Calculated properties

According to r2SCAN shifted to the HSE06 gap, LiAgPd2F6 (space group R3) has an energy at which direct absorption first reaches 1 per micrometre of 3.74 eV, a calculated absorption edge offset above Eg of 0.08 eV, an energy at which direct absorption first reaches 10 per micrometre of 3.80 eV, a linear absorption coefficient (direct transitions, 589 nm) of 0.00 per μm and a photovoltaic efficiency limit of a 0.5 μm film from direct optical transitions of 0.4 %.